DFT results

| compound | symmetry | system | method | result |
|---|---|---|---|---|
| Lu6PdIn2 | P-62m | - | PET-OMat-S (machine-learned potential) | elastic stiffness coefficient c44 32.54 GPa; polycrystalline Poisson's ratio ν (Hill average) 0.305; polycrystalline P-wave velocity 3.014 km/s; polycrystalline transverse sound velocity 1.597 km/s; elastic Debye temperature θD 179.1 K |
| CeAsSb | P4/nmm | - | DFT-r2SCAN | elastic stiffness coefficient c44 32.18 GPa; maximum zone-centre phonon frequency ω_max of the modelled cell 164.7 1/cm; polycrystalline Poisson's ratio ν (Hill average) 0.258; polycrystalline P-wave velocity 4.239 km/s; polycrystalline transverse sound velocity 2.421 km/s; elastic Debye temperature θD 271.7 K |
| Hf4CoNi3Ge4 | I-42m | - | PET-OMat-S (machine-learned potential) | elastic stiffness coefficient c44 80.77 GPa; polycrystalline Poisson's ratio ν (Hill average) 0.277; polycrystalline P-wave velocity 4.797 km/s; polycrystalline transverse sound velocity 2.663 km/s; elastic Debye temperature θD 353.2 K |
| AlNiTcTi | F-43m, No. 216 | in the TiTcPtAl lattice | DFT-r2SCAN | elastic stiffness coefficient c44 85.70 GPa; largest local spin magnetic moment μ_spin 0.000 μB; polycrystalline Poisson's ratio ν (Hill average) 0.244; polycrystalline P-wave velocity 6.263 km/s; polycrystalline transverse sound velocity 3.643 km/s; elastic Debye temperature θD 494.6 K |
| AuCuPd6 | P4/mmm, No. 123 | - | DFT-PBEsol | elastic stiffness coefficient c44 84.54 GPa; polycrystalline Poisson's ratio ν (Hill average) 0.365; polycrystalline P-wave velocity 4.616 km/s; polycrystalline transverse sound velocity 2.131 km/s; elastic Debye temperature θD 293.3 K |
| In3IrNb3Pd | P-6, No. 174 | - | SevenNet-l3i5 (machine-learned potential) | elastic stiffness coefficient c44 39.46 GPa; polycrystalline Poisson's ratio ν (Hill average) 0.403; polycrystalline P-wave velocity 4.234 km/s; polycrystalline transverse sound velocity 1.708 km/s; elastic Debye temperature θD 216.4 K |
| CuMo7 | I4/mmm, No. 139 | - | PET-OMat-S (machine-learned potential) | elastic stiffness coefficient c44 83.31 GPa; polycrystalline Poisson's ratio ν (Hill average) 0.337; polycrystalline P-wave velocity 5.759 km/s; polycrystalline transverse sound velocity 2.856 km/s; elastic Debye temperature θD 383.5 K |
| Au4HfMg3 | P4/mmm, No. 123 | - | MACE-MPA-0 (machine-learned potential) | elastic stiffness coefficient c44 50.78 GPa; polycrystalline Poisson's ratio ν (Hill average) 0.322 |
| MnNiZn2 | I4/mmm | at 3 GPa | SevenNet-l3i5 (machine-learned potential) | elastic stiffness coefficient c44 73.61 GPa; polycrystalline Poisson's ratio ν (Hill average) 0.374; polycrystalline P-wave velocity 5.141 km/s; polycrystalline transverse sound velocity 2.308 km/s; elastic Debye temperature θD 331.8 K |
| AgFe8 | I4/mmm, No. 139 | - | MACE-MPA-0 (machine-learned potential) | elastic stiffness coefficient c44 103.8 GPa; polycrystalline Poisson's ratio ν (Hill average) 0.315; polycrystalline P-wave velocity 5.606 km/s; polycrystalline transverse sound velocity 2.916 km/s; elastic Debye temperature θD 418.0 K |
| InNiSn | F-43m, No. 216 | - | DFT-PBEsol | elastic stiffness coefficient c44 40.49 GPa; polycrystalline Poisson's ratio ν (Hill average) 0.299; polycrystalline P-wave velocity 4.258 km/s; polycrystalline transverse sound velocity 2.281 km/s; elastic Debye temperature θD 282.9 K |
| Mn3V5 | P4/mmm, No. 123 | - | PET-OMat-S (machine-learned potential) | elastic stiffness coefficient c44 83.91 GPa; polycrystalline Poisson's ratio ν (Hill average) 0.303; polycrystalline P-wave velocity 6.954 km/s; polycrystalline transverse sound velocity 3.698 km/s; elastic Debye temperature θD 534.1 K |